Simulation summary

With DFT (PBEsol), we obtain for Rh$_{2}$PdSi$_{2}$ [P4/mbm, #127] a lowest optical phonon at the zone centre (negative if imaginary) of 48.81 cm⁻¹.
With MACE-MPA-0 (machine-learned potential), we obtain for Fe$_{5}$Co$_{4}$ [I4/mmm, #139] a lowest optical phonon at the zone centre (negative if imaginary) of 116.4 cm⁻¹.
Calculations on Co$_{2}$PdNi [I$\bar{4}$m2, #119] with EAM (force field) yield a lowest optical phonon at the zone centre (negative if imaginary) of 157.2 cm⁻¹.
Calculations on TiNi$_{4}$P$_{2}$ [P4$_{2}$/mnm, #136] with PET-OMat-S (machine-learned potential) yield a lowest optical phonon at the zone centre (negative if imaginary) of 105.9 cm⁻¹.
Calculations on Ga$_{6}$P$_{5}$Sb [Cm, #8] with MACE-MPA-0+D3(BJ) (machine-learned potential) yield a lowest optical phonon at the zone centre (negative if imaginary) of 58.08 cm⁻¹.
Calculations on Pb$_{2}$FeTaO$_{6}$ [I4/m, #87] with PET-OMat-S (machine-learned potential) (remark: not the ground state) yield a lowest optical phonon at the zone centre (negative if imaginary) of -33.90 cm⁻¹.
With PET-OMAD-S (machine-learned potential), we obtain for TaIrRh [P6$_{3}$/mmc, #194] a lowest optical phonon at the zone centre (negative if imaginary) of 97.92 cm⁻¹.
With DFT (PBEsol), we obtain for Ni5Ge [C2/m] a lowest optical phonon at the zone centre (negative if imaginary) of 149.8 cm⁻¹.
With DFT (PBEsol), we obtain for WRh$_{4}$Pt$_{4}$ [I4/mmm, #139] a lowest optical phonon at the zone centre (negative if imaginary) of 113.4 cm⁻¹.
With PET-OMat-S (machine-learned potential), we obtain for Fe4CoGa [P4/mmm] a lowest optical phonon at the zone centre (negative if imaginary) of 126.8 cm⁻¹.
With DFT (PBEsol), we obtain for ScAuIn [P6$_{3}$/mmc, #194] a lowest optical phonon at the zone centre (negative if imaginary) of 54.37 cm⁻¹.
With PET-OMAD-S (machine-learned potential), we obtain for LaScPt$_{2}$Zn [I$\bar{4}$m2, #119] a lowest optical phonon at the zone centre (negative if imaginary) of 65.29 cm⁻¹.
Calculations on NaReF$_{6}$ [Fm$\bar{3}$m, #225] with DFT (PBEsol) yield a lowest optical phonon at the zone centre (negative if imaginary) of 15.71 cm⁻¹.
With DFT (PBEsol), we obtain for AgCu9 [Cmmm] a lowest optical phonon at the zone centre (negative if imaginary) of 96.31 cm⁻¹.
Calculations on La3PtTe2 [I4/mmm] with PET-OMat-S (machine-learned potential) yield a lowest optical phonon at the zone centre (negative if imaginary) of 42.28 cm⁻¹.
With DFT (PBEsol), we obtain for Sr$_{2}$Ti$_{2}$AsSbOF$_{2}$ [I4mm, #107] a lowest optical phonon at the zone centre (negative if imaginary) of 79.03 cm⁻¹.
Calculations on HfNi$_{2}$Si$_{2}$ [P4/nmm, #129] with PET-OMat-S (machine-learned potential) yield a lowest optical phonon at the zone centre (negative if imaginary) of 81.52 cm⁻¹.
With PET-OMat-S (machine-learned potential), we obtain for KVCl$_{6}$ [F$\bar{4}$3m, #216] a lowest optical phonon at the zone centre (negative if imaginary) of 32.71 cm⁻¹.
With PET-OMat-S (machine-learned potential), we obtain for Mn$_{3}$Au$_{4}$ [I4/mmm, #139] (remark: not the ground state) a lowest optical phonon at the zone centre (negative if imaginary) of 54.61 cm⁻¹.
With MACE-MPA-0 (machine-learned potential), we obtain for MgBeZnTe$_{3}$ [P3m1, #156] a lowest optical phonon at the zone centre (negative if imaginary) of 36.54 cm⁻¹.
With PET-OMAD-S (machine-learned potential), we obtain for Sc3Rh2Al [P4/mmm] a lowest optical phonon at the zone centre (negative if imaginary) of 101.4 cm⁻¹.
With PET-OMAD-S (machine-learned potential), we obtain for BaIn$_{3}$Bi [I4mm, #107] a lowest optical phonon at the zone centre (negative if imaginary) of 19.94 cm⁻¹.
With DFT (PBEsol), we obtain for Pd$_{3}$Cu$_{2}$In [Cmmm, #65] a lowest optical phonon at the zone centre (negative if imaginary) of 78.62 cm⁻¹.
With PET-MAD-S 1.6 (machine-learned potential), we obtain for Zr$_{4}$AlC$_{2}$Sb [P$\bar{6}$m2, #187] a lowest optical phonon at the zone centre (negative if imaginary) of 72.50 cm⁻¹.
Calculations on HgSnS [P2$_{1}$/m, #11] with DFT (PBEsol) yield a lowest optical phonon at the zone centre (negative if imaginary) of 29.38 cm⁻¹.
Calculations on Y$_{3}$RhGa$_{3}$Si$_{2}$ [P$\bar{6}$2m, #189] with PET-OMat-S (machine-learned potential) yield a lowest optical phonon at the zone centre (negative if imaginary) of 118.1 cm⁻¹.
Calculations on SrRh$_{2}$As$_{2}$ [P2$_{1}$/c, #14] with DFT (PBEsol) yield a lowest optical phonon at the zone centre (negative if imaginary) of 32.29 cm⁻¹.
Calculations on MgNi$_{5}$P$_{2}$ [Immm, #71] with DFT (PBEsol) yield a lowest optical phonon at the zone centre (negative if imaginary) of 106.9 cm⁻¹.
With rVV10, we obtain for LiCN$_{4}$H$_{2}$O [P$\bar{1}$, #2] a lowest optical phonon at the zone centre (negative if imaginary) of 80.72 cm⁻¹.
With DFT (PBEsol), we obtain for Zr$_{4}$ZnIn [C2/m, #12] a lowest optical phonon at the zone centre (negative if imaginary) of 84.60 cm⁻¹.
Calculations on YTaN$_{2}$O [Pnma, #62] with DFT (PBEsol) yield a lowest optical phonon at the zone centre (negative if imaginary) of -97.29 cm⁻¹.
With PET-OMat-S (machine-learned potential), we obtain for Ti2MoC3 [Pnma] a lowest optical phonon at the zone centre (negative if imaginary) of 113.7 cm⁻¹.